DFT results

gaseous [Mo(NMe2)5]2 was studied in ωB97M-V//PBE0-D3(BJ) (remark: a ground state's spin is unsure), where its relative energy of the broken-symmetry singlet (triplet = 0) equals 0.0 kJ/mol.

gaseous MoO2 was studied in ωB97M-V//PBE0-D3(BJ), where its relative energy of the broken-symmetry singlet (triplet = 0) equals 22.9 kJ/mol.

gaseous IrBr was studied in PBE0-D3(BJ) (remark: spin-orbit coupling is treated only roughly), where its relative energy of the broken-symmetry singlet (triplet = 0) equals 32.0 kJ/mol.

gaseous RuF6 was studied in PBE0-D3(BJ), where its relative energy of the broken-symmetry singlet (triplet = 0) equals 29.0 kJ/mol.

Within ωB97M(2)//PBE0-D3(BJ), gaseous CoCp(CO)(thf) (thf: tetrahydrofuran) (remark: a ground state's spin is unsure) is found to have a relative energy of the broken-symmetry singlet (triplet = 0) of -60.5 kJ/mol.

gaseous NiCl2(AsH3) was studied in PBE0-D3(BJ), where its relative energy of the broken-symmetry singlet (triplet = 0) equals 36.0 kJ/mol.

gaseous CrF4 was studied in PBE0-D3(BJ), where its relative energy of the broken-symmetry singlet (triplet = 0) equals 59.0 kJ/mol.

Within r2SCAN-D4//PBE0-D3(BJ), gaseous Ru(dmamp)2 (dmamp: 1-dimethylamino-2-methyl-2-propoxo) is found to have a relative energy of the broken-symmetry singlet (triplet = 0) of 5.1 kJ/mol.

Within ωB97M(2)//PBE0-D3(BJ), gaseous [WBr5]2 (remark: a ground state's spin is unsure) is found to have a relative energy of the broken-symmetry singlet (triplet = 0) of 0.8 kJ/mol.

gaseous PdF2 was studied in PBE0-D3(BJ) (remark: spin-orbit coupling is treated only roughly; a ground state's spin is unsure), where its relative energy of the broken-symmetry singlet (triplet = 0) equals 10.8 kJ/mol.

gaseous NiI2 was studied in ωB97M(2)//PBE0-D3(BJ), where its relative energy of the broken-symmetry singlet (triplet = 0) equals 38.9 kJ/mol.

gaseous Bi(NMe2) was studied in PBE0-D3(BJ) (remark: a ground state's spin is unsure), where its relative energy of the broken-symmetry singlet (triplet = 0) equals 15.1 kJ/mol.

gaseous [MoBr5]2 was studied in ωB97M-V//PBE0-D3(BJ) (remark: a ground state's spin is unsure), where its relative energy of the broken-symmetry singlet (triplet = 0) equals 0.4 kJ/mol.

Within r2SCAN-D4//PBE0-D3(BJ), gaseous NiHBr (remark: the program warned about an electronic state) is found to have a relative energy of the broken-symmetry singlet (triplet = 0) of 45.2 kJ/mol.

gaseous NbBr3 was studied in PBE0-D3(BJ), where its relative energy of the broken-symmetry singlet (triplet = 0) equals 24.0 kJ/mol.

gaseous ZrCl2 was studied in PBE0-D3(BJ) (remark: a ground state's spin is unsure), where its relative energy of the broken-symmetry singlet (triplet = 0) equals 16.4 kJ/mol.